Computed values

a-InGaZnO4 model prepared by cooling at 3 K/ps, In atom (bonded to 6 O; 2.91 Å from the defect) at interstitial H (charge -1; as a hydroxyl; nearest metals Ga at 2.4 Å, In at 2.7 Å, Ga at 2.7 Å, In at 2.9 Å and Ga at 3.2 Å) / r2SCAN (remark: such values missed their lab check, which had only other elements; a learned potential made the glass; it may ionize in a larger cell; metals trap two of the electrons, and in HSE06 such forms are almost never as stable as charge +1) / ¹¹⁵In NMR quadrupolar coupling parameter C_Q 163 MHz / electric field gradient asymmetry parameter 0.22